amorphous Al2O3 with 7.2 OH per nm², reaction O-H* + SiMe2(NMe2)2 → O-SiMe2(NMe2)* + HNMe2 (SiMe2(NMe2)2 = bis(dimethylamino)dimethylsilane), 1.11 nm² cell
functional: r2SCAN+rVV10
remark: one patch of a glass that a learned potential made; the slab has a lower form
length of the new Si-O bond in the product: 1.65 Å

amorphous gallium zinc oxide with an atomic Ga:Zn ratio of 5:1, Zn atom (bonded to 5 O at 1.96 to 2.12 Å), defect-free, quenched sample 1
functional: LAK on r2SCAN geometries
remark: such values missed their lab check; a learned potential made the glass
quadrupole coupling C_Q of ⁶⁷Zn: 28.3 MHz

one fluorine atom introduced into the amorphous TiSi structure, mean over cells, most stable site half filled in equilibrium with ideal F2 gas
functional: PBEsol on rescaled r2SCAN geometries
remark: not checked against measurements; a site's energy may be too low, if the glass itself settled; a most stable site has a host atom moved to another place, and a lower one may have been missed; a learned potential made the glass
log10 of the gas pressure in bar (25 °C): -91.2
log10 of the gas pressure in bar (100 °C): -71.1
log10 of the gas pressure in bar (400 °C): -35.6

reaction Al(CH3CH(CH2)CH3)2(CH3O)* → Al(CH3CH(CH2)CH3)(CH3O)* + CH3CH(CH2)CH3* on Al-terminated Al3Ta(110)
functional: harmonic transition-state theory on RPBE//rev-vdW-DF2
remark: a bond is so stretched that an adsorbate may be little more than its pieces; the path may not begin at the reactant's pose
log10 of the forward rate constant in s⁻¹ (200 °C): 9.8
log10 of the forward rate constant in s⁻¹ (300 °C): 10.2
log10 of the forward rate constant in s⁻¹ (400 °C): 10.4

O vacancy close to the Si(001)/Si₄O₅N₂ interface, 2.7 Å into the amorphous Si4O5N2 from interface 2, at a site bonded to 2 Si
functional: DFT-HSE06
remark: one site in one model; one charge is only metastable; this method missed its lab check
transition level above valence band of Si (+1/0): -0.61 eV
transition level below conduction band of Si (+1/0): 1.73 eV
transition level above valence band of amorphous Si4O5N2 (+1/0): 1.69 eV
transition level below conduction band of amorphous Si4O5N2 (+1/0): 4.31 eV

antipolar orthorhombic (Pbca) ZrO2 with Ce on 12.5% of the cation sites, with the dopants clustered on neighbouring sites, stress-free, Zr28Ce4O64 cell
functional: HSE06 on r2SCAN+rVV10 geometries
remark: not checked against measurements
calculated band gap (counting any defect levels): 3.99 eV

reaction CoH(PF3)4(g) + AlH3(N(CH3)3)(g) → CoAl(s) + N(CH3)3(g) + 4 PF3(g) + 2 H2(g)
functional: r2SCAN+rVV10//rev-vdW-DF2
remark: this method missed its lab check, putting depositions too far uphill
electronic reaction energy: 1.81 eV
reaction free energy with each gas at 1 bar (200 °C): -1.96 eV
reaction free energy with each gas at 1 bar (300 °C): -2.67 eV
reaction free energy with each gas at 1 bar (400 °C): -3.38 eV

reduced-density amorphous InGaZnO₄ (ρ = 4.75 g cm⁻³), Ga atom (bonded to 4 O; 3.99 Å from the defect) at interstitial H (charge +1; as a hydroxyl; nearest metals Ga at 2.4 Å, Ga at 2.6 Å, Zn at 2.7 Å, Zn at 2.9 Å and In at 3.2 Å)
functional: DFT-r2SCAN
remark: not checked against measurements; a learned potential made the glass; without the cell's charged background, about 0.2 eV higher per unit of positive charge; with the core hole its sign may differ
initial-state Ga 1s binding-energy shift (relative to its element's mean in the defect-free film): 0.83 eV
initial-state Ga 1s binding-energy shift (relative to the same atom without the defect): 0.13 eV

In₂O₃ in the amorphous state, In atom (bonded to 5 O; 3.18 Å from the defect) at an O vacancy (charge +2; the missing O was bonded to 3 In; nearest metals In at 2.2 Å, In at 2.4 Å, In at 2.6 Å, In at 3.2 Å and In at 3.6 Å)
functional: HSE06 on r2SCAN geometries
remark: such values missed their lab check, which had only other elements; a learned potential made the glass
quadrupole coupling C_Q of ¹¹⁵In: 285 MHz

amorphous HfO2 with 6.7 OH per nm², reaction O-H* + SnCl4 → O-SnCl3* + HCl, 1.19 nm² cell, gas at 10 Pa
functional: transition-state theory on ωB97M-V//r2SCAN+rVV10
remark: r2SCAN+rVV10 missed its lab check on sticking probabilities; a lower path may exist; one patch of a glass that a learned potential made; the saddle may be that of another motion
Arrhenius activation energy of the reaction from the adsorbed state (250 °C): 1.48 eV
log10 of the rate constant of the reaction from the adsorbed state in s⁻¹ (250 °C): -0.5
log10 of the reverse rate constant in s⁻¹ (250 °C): 12.7
log10 of the reaction probability per collision (250 °C): 0.0

rutile GeO2 in P42/mnm, Mo on Ge's site
functional: r2SCAN with HSE06 band edges
remark: such peaks were too low in GaN
emission peak if radiative (electron capture at charge +2): 1.99 eV

wurtzite Al₀.₇₅Sc₀.₂₅N:Ca (12.5% of cation sites) with compensating N vacancies (4.17% of N sites), stress-free, one quasi-random Al30Sc12Ca6N46 cell, lowest unconstrained path found for polarization reversal in 48 formula units
functional: r2SCAN+rVV10
remark: not checked against measurements
switching barrier: 59.2 meV per formula unit

amorphous Ga2O3, O atom (bonded to 3 Ga at 1.86 to 1.98 Å), defect-free, quenched sample 4
functional: LAK on r2SCAN geometries
remark: such values missed their lab check; a learned potential made the glass
quadrupole coupling C_Q of ¹⁷O: 3.78 MHz

the gas-phase dissociation InF3(thf) → InF3 + THF, thf: tetrahydrofuran
functional: r2SCAN-D4//ωB97X-D3(BJ)
remark: not checked against measurements
bond dissociation energy at 0 K: 1.33 eV

an extra N atom in amorphous Ta36Si14N50, in one cell, at the highest saddle of the easiest endless path, with nearby atoms Si 2.03, Ta 2.09, Ta 2.09, Si 2.19, Si 2.20, Ta 2.51 Å away
functional: DFT-r2SCAN
remark: a learned potential made the glass
Bader charge of N: -1.75 e
rough partial volume of N: 5.3 Å³
largest displacement of a host atom (one of Ta): 0.24 Å

non-crystalline In–Ga–Zn oxide with [In]:[Ga]:[Zn] = 2:2:1, O atom (bonded to 1 In and 2 Ga at 1.85 to 2.27 Å), defect-free, quenched sample 5
functional: DFT-r2SCAN
remark: such values missed their lab check; a learned potential made the glass
quadrupole coupling C_Q of ¹⁷O: 5.35 MHz
field-gradient asymmetry η: 0.20